Computed values

The point defect Zn_Al (next to 11 Al, 2 Cu, 1 Ir and 1 Ru) in RuIrCu₂Al₈ in C222 (1 in 24) was studied in GGA-PBEsol, where its substitution energy equals 0.60 eV.
Within HSE, Si substituting for P in CuPS3 in P42/mnm (1 in 8) is found to have a substitution energy of -0.50 eV.
The point defect Ti_Ta in Li₂TaBiO₆ in R3 (1 in 4) was studied in GGA-PBEsol, where its substitution energy equals 2.43 eV.
The point defect Zn_In (site 6 of 6) in In₃P₂Sb in Cm (1 in 18) was studied in DFT-LDA (remark: doubtful: it includes the strain energy of another functional's geometry), where its substitution energy equals 0.04 eV.